Computed values

Task: estimate the r²SCAN with HSE06 band edges result for a S vacancy (V_S) in ordered Mg₀.₅Zn₀.₅Se₀.₅S₀.₅ [R3m, #160] (remark: further charges may be stable).
Answer: E_ZPL (electron capture, initial charge +2) 1.56 eV, relaxation energy for electron capture in charge state +2 1.11 eV, avg. phonon energy (e⁻ capture at q = +2) 16 meV, lower limit on the Huang–Rhys factor for electron capture by a center of charge +2 70.0 and classical barrier for electron capture by multiphonon emission at a center of charge +2 0.04 eV

Task: estimate the r²SCAN+rVV10 with HSE06 band edges result for P on S's site in SiS2 [P21/c] (site 4e at 0.25 0.14 0.49).
Answer: emission linewidth at 300 K for hole capture by the -1 charge state 0.39 eV

Task: estimate the r²SCAN with HSE06 band edges result for S on O's site in K3(SeO4)F [I4/mcm] (remark: further charges may be stable).
Answer: E_ZPL (electron capture, initial charge +1) 5.00 eV, relaxation energy for electron capture in charge state +1 1.61 eV, avg. phonon energy (e⁻ capture at q = +1) 52 meV, lower limit on the Huang–Rhys factor for electron capture by a center of charge +1 31.1, classical barrier for electron capture by multiphonon emission at a center of charge +1 1.79 eV and emission peak energy for radiative electron capture in charge state +1 3.39 eV

Task: estimate the r2SCAN result for a neutral Tm vacancy in TmNi2P2 [I4/mmm] (Tm-rich).
Answer: formation energy 3.70 eV

Task: estimate the r²SCAN+rVV10 result for the (001) surface of Ca3MgTe4 [P4/mmm] (ending in CaTe over CaTe and MgTe and, on the other side, ending in CaTe over MgTe).
Answer: mean E_surf 0.44 J/m² and half the trace of the mean surface stress tensor (tensile positive) 0.7 N/m

Task: estimate the r²SCAN with HSE06 band edges result for Mo on Ge's site in diamond-cubic Ge [Fd-3m] (remark: further charges may be stable).
Answer: (-/0) acceptor level above the valence band 0.66 eV and (-/0) acceptor level below the conduction band 0.11 eV

Task: estimate the r²SCAN with HSE06 band edges result for a Ti self-interstitial (Tiᵢ) in TiSnO₄ [I4₁md, #109] (remark: further charges may be stable).
Answer: unpaired electron count at charge +4 0.00 and unpaired electron count at charge +3 1

Task: estimate the r2SCAN result for the LiRuIn₂ (110) surface [Fm-3m, #225] (top layer LiRuIn₂, then LiRuIn₂).
Answer: mean tensile surface stress (τ11 + τ22)/2 1.4 N/m

Q: What does r2SCAN give for the NaAlSi₂O₆ jadeite (11-1) surface (top layer NaO, then SiO, from the bulk band edges)?
A: The EA is 1.25 eV.

Task: estimate the r²SCAN with HSE06 band edges result for a Sr vacancy (V_Sr) in aragonite-type SrCO₃ (remark: further charges may be stable).
Answer: E_ZPL (electron capture, initial charge -1) 4.08 eV, relaxation energy for electron capture in charge state -1 1.36 eV, avg. phonon energy (e⁻ capture at q = -1) 77 meV, lower limit on the Huang–Rhys factor for electron capture by a center of charge -1 17.7, classical barrier for electron capture by multiphonon emission at a center of charge -1 1.36 eV and emission peak energy for radiative electron capture in charge state -1 2.72 eV

Q: What does r2SCAN give for the Au₂InGa₂ (10-11) surface [P6₃/mmc, #194] (top layer Ga, then InGa)?
A: The specific surface energy is 0.89 J/m².

Q: What does r²SCAN+rVV10 give for the CuIn₂AsTe₂ (116) surface [I-4m2, #119] (top layer Te, then CuIn₂As)?
A: The computed surface bandgap Eg is 0.13 eV.

Q: What does HSE06 give for the AgCuCdSiSe₄ (103) surface [I-4, #82] (top layer Ag, then Se, from the bulk band edges)?
A: The ionization potential (IP) is 5.75 eV.

Q: What does r2SCAN give for the Au₄SnSb₃ (110) surface [Pm-3m, #221] (top layer a half layer of Au₂Sb₂, then Au₂SnSb)?
A: The electron work function is 4.61 eV.

Q: What does HSE06 give for the (001) surface of monoclinic NiP2 [C2/c] (ending in P over Ni, from the bulk band edges)?
A: The EA is 4.68 eV.

Task: estimate the r²SCAN with HSE06 band edges result for an O vacancy (V_O) in β-Ga₂O₃ (site 4i at 0.16 0 0.61) (remark: further charges may be stable).
Answer: (0/2+) transition level above the valence band 2.79 eV and (0/2+) transition level below the conduction band 1.39 eV